Simulation summary

At the r²SCAN level, a pair made of silicon on a lattice site and an interstitial hydrogen atom in cubic diamond (C) (in the q = -1 charge state) (remark: such values missed their lab check) shows a mean initial-state C 1s binding energy shift of 3 atoms at 1.7 Å from the defect centre, relative to the pristine crystal of -2.64 eV, a mean initial-state C 1s binding energy shift of 3 atoms at 2.0 Å from the defect centre, relative to the pristine crystal of -0.83 eV, a mean initial-state C 1s binding energy shift of 3 atoms at 2.3 Å from the defect centre, relative to the pristine crystal of -0.82 eV, a C 1s XPS binding energy shift from the pristine host (initial-state approximation, one atom 2.5 Å away from the defect center) of -2.39 eV, a mean initial-state C 1s binding energy shift of 4 atoms at 2.7 Å from the defect centre, relative to the pristine crystal of -0.77 eV and a mean initial-state C 1s binding energy shift of 3 atoms at 3.5 Å from the defect centre, relative to the pristine crystal of -1.02 eV. At the r²SCAN level, a pair made of oxygen at the carbon position and a carbon vacancy in 4H-SiC in P6_3mc (polytype 4H, defect charge +2, on two C sites with C–Si distances of 1.89 Å (×4) and 1.88–1.90 Å (×4), respectively) (remark: such values missed their lab check) shows a C 1s XPS binding energy shift from the pristine host (initial-state approximation, one atom 4.7 Å away from the defect center) of 0.86 eV.